Simulation summary

According to HSE06 on r2SCAN geometries, an O atom (bonded to 1 In and 2 Ga at 1.85 to 2.18 Å) in amorphous InGaZnO4 of low density (5.53 g/cm³) (defect-free, quenched sample 4) (remark: such values missed their lab check; a learned potential made the glass) has a ¹⁷O quadrupolar coupling constant C_Q of 5.40 MHz.
At the r2SCAN level, an O atom (bonded to 3 Ga; 3.90 Å from the defect) at interstitial H (charge -1; as a hydroxyl; nearest metals Ga at 2.4 Å, Ga at 2.4 Å, Ga at 2.8 Å, Ga at 3.2 Å and Ga at 3.4 Å) in amorphous Ga2O3 (remark: such values missed their lab check; a learned potential made the glass; metals trap two of the electrons, and in HSE06 such forms are almost never as stable as charge +1; includes a lasting rearrangement of the glass) shows a ¹⁷O quadrupolar coupling constant C_Q of 5.03 MHz and a quadrupolar asymmetry of 0.40.
At the HSE06 on r2SCAN geometries level, an O atom (bonded to 3 In and 1 Zn at 2.03 to 2.26 Å) in amorphous multicomponent oxide with In, Ga and Zn cations in a mole ratio of 1:3:2 (sample 2, generated by quenching, no defect introduced) (remark: such values missed their lab check; a learned potential made the glass) shows a ¹⁷O quadrupolar coupling constant C_Q of -2.12 MHz.
According to LAK on r2SCAN geometries, an O atom (bonded to 1 Ga and 2 Zn; 2.86 Å from the defect) at an O vacancy holding two H (charge 0; as two H on metals; the missing O was bonded to 2 In and 2 Zn; nearest metals Zn at 1.8 Å, In at 2.2 Å, In at 2.4 Å, Zn at 3.0 Å and Ga at 3.4 Å) in amorphous multicomponent oxide with In, Ga and Zn cations in a mole ratio of 1:1:2 (remark: such values missed their lab check; a learned potential made the glass) has a ¹⁷O quadrupolar coupling constant C_Q of 4.77 MHz.
According to r2SCAN, an O atom (bonded to 1 In and 2 Ga; 3.75 Å from the defect) at an O vacancy holding one H (charge +1; as H on metal; the missing O was bonded to 3 In; nearest metals In at 2.0 Å, In at 2.2 Å, In at 2.2 Å, Ga at 3.0 Å and Zn at 3.1 Å) in amorphous multicomponent oxide with In, Ga and Zn cations in a mole ratio of 4:2:3 (remark: such values missed their lab check; a learned potential made the glass) has a ¹⁷O quadrupolar coupling constant C_Q of 4.68 MHz and a quadrupolar asymmetry of 0.39.
According to r2SCAN with semicore states, an O atom (bonded to 3 In and 1 Zn at 1.97 to 2.51 Å) in amorphous multicomponent oxide with In, Ga and Zn cations in a mole ratio of 3:1:1 (sample 1, generated by quenching, no defect introduced) (remark: such values missed their lab check; a learned potential made the glass; the sign means little, as η is near 1) has a ¹⁷O quadrupolar coupling constant C_Q of 2.42 MHz.
According to LAK on r2SCAN geometries, an O atom (bonded to 3 Zn; to 1 In and 3 Zn without the defect; 1.59 Å from the defect) at interstitial H (charge -1; as a hydroxyl; nearest metals In at 2.5 Å, Zn at 2.7 Å, Zn at 2.7 Å, Zn at 2.7 Å and Zn at 2.7 Å) in amorphous In-Ga-Zn oxide (In:Ga:Zn = 1:1:4) (remark: such values missed their lab check; a learned potential made the glass; metals trap two of the electrons, and in HSE06 such forms are almost never as stable as charge +1; includes a lasting rearrangement of the glass) has a ¹⁷O quadrupolar coupling constant C_Q of 2.70 MHz.
At the r2SCAN level, an O atom (bonded to 3 Ga; 2.96 Å from the defect) at an O vacancy (charge 0; the missing O was bonded to 3 Ga; nearest metals Ga at 1.5 Å, Ga at 1.7 Å, Ga at 2.3 Å, Ga at 3.1 Å and Zn at 3.1 Å) in amorphous multicomponent oxide with In, Ga and Zn cations in a mole ratio of 1:4:1 (remark: such values missed their lab check; a learned potential made the glass) shows a ¹⁷O quadrupolar coupling constant C_Q of 4.93 MHz and a quadrupolar asymmetry of 0.76.
At the r2SCAN level, an O atom (bonded to 1 In and 2 Ga at 1.85 to 2.23 Å) (the lower in coupling of 2 such) in amorphous multicomponent oxide with In, Ga and Zn cations in a mole ratio of 1:2:1 (sample 1, generated by quenching, no defect introduced) (remark: such values missed their lab check; a learned potential made the glass) shows a ¹⁷O quadrupolar coupling constant C_Q of 4.48 MHz and a quadrupolar asymmetry of 0.37.
At the LAK on r2SCAN geometries level, an O atom (bonded to 1 In and 2 Ga; 3.19 Å from the defect) at an O vacancy holding one H (charge -1; as H on metal; the missing O was bonded to 2 In and 1 Ga; nearest metals Ga at 1.7 Å, In at 2.3 Å, In at 2.4 Å, Ga at 3.1 Å and In at 3.2 Å) in a-InGaO (In:Ga = 1:1) (remark: such values missed their lab check; a learned potential made the glass; metals trap two of the electrons, and in HSE06 such forms are almost never as stable as charge +1) shows a ¹⁷O quadrupolar coupling constant C_Q of 4.00 MHz.
According to r2SCAN, an O atom (bonded to 1 In and 3 Zn; 3.62 Å from the defect) at an O vacancy holding two H (charge +2; as one H on metal and a hydroxyl; the missing O was bonded to 3 In; nearest metals In at 2.0 Å, In at 2.3 Å, In at 2.6 Å, In at 2.9 Å and In at 3.3 Å) in amorphous multicomponent oxide with In, Ga and Zn cations in a mole ratio of 5:1:6 (remark: such values missed their lab check; a learned potential made the glass) has a ¹⁷O quadrupolar coupling constant C_Q of 1.50 MHz and a quadrupolar asymmetry of 0.73.
At the LAK on r2SCAN geometries level, an O atom (bonded to 2 Ga and 1 Zn at 1.81 to 1.94 Å) (the higher in coupling of 2 such) in a-GaZnO (Ga:Zn = 5:1) (sample 1, generated by quenching, no defect introduced) (remark: such values missed their lab check; a learned potential made the glass) shows a ¹⁷O quadrupolar coupling constant C_Q of 5.07 MHz.
According to r2SCAN, an O atom (bonded to 1 In, 1 Ga and 2 Zn at 1.81 to 2.34 Å) in amorphous multicomponent oxide with In, Ga and Zn cations in a mole ratio of 1:3:6 (sample 4, generated by quenching, no defect introduced) (remark: such values missed their lab check; a learned potential made the glass) has a ¹⁷O quadrupolar coupling constant C_Q of -3.65 MHz and a quadrupolar asymmetry of 0.56.
According to r2SCAN, an O atom (bonded to 2 In and 1 Zn; 3.46 Å from the defect) at interstitial H (charge -1; as a hydroxyl; nearest metals Zn at 2.2 Å, In at 2.4 Å, In at 2.6 Å, In at 2.7 Å and Ga at 3.0 Å) in amorphous multicomponent oxide with In, Ga and Zn cations in a mole ratio of 3:1:2 (remark: such values missed their lab check; a learned potential made the glass; metals trap two of the electrons, and in HSE06 such forms are almost never as stable as charge +1) has a ¹⁷O quadrupolar coupling constant C_Q of 4.72 MHz and a quadrupolar asymmetry of 0.50.
According to r2SCAN, an O atom (bonded to 2 In and 1 Ga; 1.58 Å from the defect) at interstitial H (charge +1; as a hydroxyl; nearest metals In at 2.4 Å, In at 2.6 Å, In at 2.7 Å, In at 2.7 Å and Ga at 2.9 Å) in amorphous In-Ga oxide (In:Ga = 2:1) (remark: such values missed their lab check; a learned potential made the glass) has a ¹⁷O quadrupolar coupling constant C_Q of -2.76 MHz and a quadrupolar asymmetry of 0.47.
According to r2SCAN, an O atom (bonded to 2 In and 2 Zn; 3.66 Å from the defect) at interstitial H (charge +1; as a hydroxyl; nearest metals Zn at 2.4 Å, In at 2.7 Å, Ga at 2.8 Å, In at 2.8 Å and Zn at 3.0 Å) in amorphous multicomponent oxide with In, Ga and Zn cations in a mole ratio of 5:1:3 (remark: such values missed their lab check; a learned potential made the glass) has a ¹⁷O quadrupolar coupling constant C_Q of 3.83 MHz and a quadrupolar asymmetry of 0.59.